Calculations on one impact of a neutral 50 eV Ar atom on monolayer graphene in vacuum (target at 0 K, bombarded at 75° to the normal, line of incidence 1.77 and 1.39 Å from two C atoms in the top surface plane, depth zero at the highest host atom, negative on the vacuum side) with r2SCAN molecular dynamics (remark: one trajectory, not a mean) yield a net potential-energy increase ΔEp after 25.9 fs of 0.61 eV, a net potential-energy increase ΔEp after 30.1 fs of 0.91 eV, a net potential-energy increase ΔEp after 50.7 fs of 3.13 eV, a net potential-energy increase ΔEp after 69.2 fs of 2.73 eV, a net potential-energy increase ΔEp after 91.2 fs of 1.83 eV and a net potential-energy increase ΔEp after 113.1 fs of 1.92 eV.
Calculations on the recoil ejection of HfCl from the surface of rearranged form of bare monoclinic HfO2(001), then modified (added HCl: 2.8 per nm²) (T = 0 K, supercell area 1.06 nm², one trajectory following a 17.85 eV outward normal recoil of the whole HfCl species, with its Hf atom 2.05 Å deeper than the topmost atom and 5 Hf–O bonds to the surface) with r2SCAN molecular dynamics yield a net potential-energy increase ΔEp after 122.8 fs of 10.97 eV, a net potential-energy increase ΔEp after 157.3 fs of 11.47 eV, a net potential-energy increase ΔEp after 196.3 fs of 12.48 eV, a net potential-energy increase ΔEp after 236.8 fs of 13.13 eV and a net potential-energy increase ΔEp after 282.94 fs of 13.35 eV.
With r2SCAN molecular dynamics, we obtain for the recoil ejection of Sr from the surface of bare tetragonal SrTiO3(001), TiO2-ended (single recoil event of 21.69 eV, Sr knocked outward at 0° to the surface normal, starting 1.85 Å below the highest atom, 12 Sr-O bonds to the substrate, 1.21 nm² supercell at 0 K) a net potential-energy increase ΔEp after 7.85 fs of 0.93 eV, a net potential-energy increase ΔEp after 16.09 fs of 3.57 eV, a net potential-energy increase ΔEp after 23.66 fs of 4.85 eV, a net potential-energy increase ΔEp after 33.55 fs of 4.90 eV, a net potential-energy increase ΔEp after 41.9 fs of 5.77 eV and a net potential-energy increase ΔEp after 51.72 fs of 6.06 eV.
With r2SCAN molecular dynamics, we obtain for the recoil ejection of Cu from the surface of clean Cu(100) (50° off-normal (outward) kick at a random open azimuth to the topmost Cu with 8 Cu-Cu bonds to the surface, 8.799 eV, one trajectory, 1.01 nm² cell, 0 K) (remark: may be off, as the trajectory didn't conserve energy well) a net potential-energy increase ΔEp after 128.06 fs of 4.37 eV and a net potential-energy increase ΔEp after 164.03 fs of 4.78 eV.
With r2SCAN molecular dynamics, we obtain for one impact of a neutral 15 eV Ar atom on amorphous Al2O3 (bare surface) (polar angle 0°, aim offset 0.1 Å from the middle of the largest open gap between the top atoms, incoming line 0.60 Å from O (1.6 Å below top) and 1.78 Å from Al (1.7 Å below top), 0 K substrate, depths below the host's highest atom, negative above it) (remark: one trajectory, not a mean; a learned potential made the glass) a net potential-energy increase ΔEp after 110.6 fs of 7.93 eV, a net potential-energy increase ΔEp after 131.6 fs of 7.11 eV, a net potential-energy increase ΔEp after 149.6 fs of 6.19 eV, a net potential-energy increase ΔEp after 167.6 fs of 5.43 eV, a net potential-energy increase ΔEp after 185.6 fs of 4.81 eV and a net potential-energy increase ΔEp after 227.6 fs of 4.34 eV.
Calculations on one impact of a neutral 25 eV Kr atom on GaN(0001) with 75% of a monolayer of Cl, counted per top Ga atom (θ = 0° from the surface normal, impact parameter b = 1.42 Å (Cl, height 1.8 Å) and 0.16 Å (Ga, depth 0.1 Å), T_slab = 0 K, depth = 0 at the topmost host atom, negative above) with r2SCAN molecular dynamics (remark: one trajectory, not a mean) yield a net potential-energy increase ΔEp after 66.5 fs of 9.80 eV, a net potential-energy increase ΔEp after 145.1 fs of 14.07 eV, a net potential-energy increase ΔEp after 209.7 fs of 11.14 eV, a net potential-energy increase ΔEp after 285.5 fs of 8.70 eV, a net potential-energy increase ΔEp after 330.4 fs of 8.92 eV and a net potential-energy increase ΔEp after 372.5 fs of 8.89 eV.
Calculations on the recoil ejection of O from the surface of bare m-ZrO2(-111) surface (cell 1.33 nm², 0 K, highest O in the slab (2 O-Zr bonds to the surface) recoiling with 13.18 eV at 25° from the outward normal, azimuth random and open, single trajectory) with r2SCAN molecular dynamics yield a net potential-energy increase ΔEp after 58.09 fs of 9.15 eV.
Calculations on the recoil ejection of AlBr from the surface of initially bare Al(111), then modified (added Br: 3.6 per nm²) (kick along the outward normal to the group AlBr as a whole, which has 6 Al-Al bonds to the surface and whose Al lies 2.35 Å below the highest atom, 0.83 nm² cell at 0 K, one trajectory after a recoil of 2.862 eV) with r2SCAN molecular dynamics yield a net potential-energy increase ΔEp after 23.44 fs of 0.11 eV, a net potential-energy increase ΔEp after 46.82 fs of 0.46 eV, a net potential-energy increase ΔEp after 74.09 fs of 1.13 eV, a net potential-energy increase ΔEp after 105.25 fs of 1.81 eV, a net potential-energy increase ΔEp after 152 fs of 2.23 eV and a net potential-energy increase ΔEp after 222.13 fs of 2.41 eV.
Calculations on one impact of a neutral 25 eV Kr atom on O/Mo(110) (2×1), θ = 0.5 ML, threefold-hollow adsorption (incident along the normal, on a line that passes 0.97 Å from Mo 0.1 Å below the top and 1.70 Å from Mo at the top, slab at 0 K, depths below the host's highest atom, negative above it) with r2SCAN molecular dynamics (remark: one trajectory, not a mean) yield a net potential-energy increase ΔEp after 54.9 fs of 10.19 eV, a net potential-energy increase ΔEp after 87.9 fs of 13.64 eV, a net potential-energy increase ΔEp after 114.9 fs of 16.12 eV, a net potential-energy increase ΔEp after 141.9 fs of 16.62 eV, a net potential-energy increase ΔEp after 189.9 fs of 10.26 eV and a net potential-energy increase ΔEp after 213.9 fs of 7.04 eV.
Calculations on one impact of a neutral 25 eV Ar atom on α-quartz SiO2(0001) bearing 9.7 nm⁻² geminal silanols, OH-to-Cl exchanged at 9.7 nm⁻² (normal incidence at 0 K, aimed 0.1 Å off the highest Si, the path missing an Cl 1.5 Å above the top by 1.31 Å and a top-level Si by 0.10 Å, z measured downward from the host's highest atom, negative above it) with r2SCAN molecular dynamics (remark: one trajectory, not a mean) yield a net potential-energy increase ΔEp after 517.2 fs of 4.91 eV.
With r2SCAN molecular dynamics, we obtain for one impact of a neutral 25 eV Ar atom on amorphous InGaZnO4 (bare surface) (θ = 0° from the surface normal, impact parameter b = 1.57 Å (Ga, depth 1.9 Å) and 1.76 Å (O, depth 2.2 Å), T_slab = 0 K, depth = 0 at the topmost host atom, negative above) (remark: one trajectory, not a mean; a learned potential made the glass) a net potential-energy increase ΔEp after 1.2 fs of -0.02 eV, a net potential-energy increase ΔEp after 7.1 fs of -0.01 eV, a net potential-energy increase ΔEp after 13 fs of 0.12 eV, a net potential-energy increase ΔEp after 19 fs of 0.71 eV, a net potential-energy increase ΔEp after 25.1 fs of 3.04 eV and a net potential-energy increase ΔEp after 30.3 fs of 5.12 eV.
With r2SCAN molecular dynamics, we obtain for one impact of a neutral 25 eV Ar atom on W(110) loaded with 14.2 F per nm², starting from the bare surface (normal incidence, aimed 0.1 Å from the highest W atom, on a line passing 1.27 Å from F 1.6 Å above the top and 1.48 Å from F 1.6 Å above the top, slab at 0 K, depth measured below the host's highest atom, negative above it) (remark: one trajectory, not a mean) a net potential-energy increase ΔEp after 1.2 fs of -0.02 eV, a net potential-energy increase ΔEp after 7.1 fs of 0.15 eV, a net potential-energy increase ΔEp after 13 fs of 1.70 eV, a net potential-energy increase ΔEp after 20.4 fs of 8.17 eV, a net potential-energy increase ΔEp after 31.1 fs of 17.10 eV and a net potential-energy increase ΔEp after 35.6 fs of 14.26 eV.
With r2SCAN molecular dynamics, we obtain for one impact of a neutral 25 eV Ar atom on Ge(100)-(2×1) surface with all dimers doubly occupied by Cl (one per dimer atom) (normal incidence at 0 K, aimed 0.1 Å off the highest Ge, the path missing an Cl 2.0 Å above the top by 0.70 Å and a top-level Ge by 0.10 Å, z measured downward from the host's highest atom, negative above it) (remark: one trajectory, not a mean) a net potential-energy increase ΔEp after 41.6 fs of 1.98 eV, a net potential-energy increase ΔEp after 57 fs of 5.57 eV, a net potential-energy increase ΔEp after 92.3 fs of 9.16 eV, a net potential-energy increase ΔEp after 128.6 fs of 14.35 eV, a net potential-energy increase ΔEp after 209.6 fs of 16.07 eV and a net potential-energy increase ΔEp after 251.6 fs of 15.13 eV.
Calculations on the recoil ejection of H from the surface of initially clean Si(100)-p(2×2) (asymmetric dimers) with 0.8 HBr/nm² added (single trajectory, H bonded to 1 surface Si atom and 0.63 Å lower than the highest atom, given 3.687 eV of kinetic energy along the outward normal, 1.18 nm² supercell, T = 0 K) with r2SCAN molecular dynamics yield a net potential-energy increase ΔEp after 2.14 fs of 1.10 eV, a net potential-energy increase ΔEp after 4.96 fs of 2.49 eV, a net potential-energy increase ΔEp after 9.22 fs of 3.11 eV and a net potential-energy increase ΔEp after 15.28 fs of 3.36 eV.
With r2SCAN molecular dynamics, we obtain for the recoil ejection of NH3 from the surface of initially bare TiN(100), then modified (added H: 8.4 per nm²) (kick along the outward normal to the group NH3 as a whole, which has 1 N-Ti bond to the surface and whose N lies 0.65 Å below the highest atom, 0.71 nm² cell at 0 K, one trajectory after a recoil of 1.492 eV) (remark: may be off, as the trajectory didn't conserve energy well) a net potential-energy increase ΔEp after 13.3 fs of 0.43 eV, a net potential-energy increase ΔEp after 29.8 fs of 0.89 eV, a net potential-energy increase ΔEp after 52.3 fs of 1.15 eV, a net potential-energy increase ΔEp after 79.3 fs of 1.24 eV and a net potential-energy increase ΔEp after 112.3 fs of 1.32 eV.
Calculations on one impact of a neutral 50 eV Ar atom on β-Si3N4(0001) with 6.0 F and 6.0 NH per nm² (incident along the normal, aimed at a point 0.1 Å from the highest Si atom, on a line that passes 0.93 Å from F 1.1 Å above the top and 0.10 Å from Si 0.1 Å below the top, slab at 0 K, depths below the host's highest atom, negative above it) with r2SCAN molecular dynamics (remark: one trajectory, not a mean) yield a net potential-energy increase ΔEp after 0.8 fs of -0.01 eV, a net potential-energy increase ΔEp after 5 fs of 0.13 eV, a net potential-energy increase ΔEp after 9.2 fs of 1.66 eV, a net potential-energy increase ΔEp after 13.6 fs of 8.89 eV, a net potential-energy increase ΔEp after 18.7 fs of 10.57 eV and a net potential-energy increase ΔEp after 25 fs of 18.96 eV.
Calculations on one impact of a neutral 75 eV Ar atom on clean Ru(0001) (perpendicular incidence, nominal impact point 0.1 Å from the midpoint of the top layer's widest interatomic gap, incidence axis 1.46 and 1.58 Å from Ru atoms in that layer, Ts = 0 K, depth zero at the host's topmost atom and increasing into the bulk) with r2SCAN molecular dynamics (remark: one trajectory, not a mean) yield a net potential-energy increase ΔEp after 0.7 fs of -0.03 eV, a net potential-energy increase ΔEp after 4.1 fs of 0.01 eV, a net potential-energy increase ΔEp after 7.5 fs of 0.35 eV, a net potential-energy increase ΔEp after 10.9 fs of 1.78 eV, a net potential-energy increase ΔEp after 14.4 fs of 6.75 eV and a net potential-energy increase ΔEp after 18.2 fs of 20.63 eV.
With r2SCAN molecular dynamics, we obtain for the recoil ejection of C from the surface of H-terminated 4H-SiC(0001) with one H bonded to every topmost Si (21.06 eV recoil of an C lying 2.10 Å below the topmost atom (4 C-Si bonds to the surface) at 50° to the outward normal, random open azimuth, 0.98 nm² supercell, 0 K, one trajectory) a net potential-energy increase ΔEp after 47.19 fs of 15.61 eV, a net potential-energy increase ΔEp after 56.82 fs of 16.49 eV, a net potential-energy increase ΔEp after 68.33 fs of 16.65 eV and a net potential-energy increase ΔEp after 80.17 fs of 16.41 eV.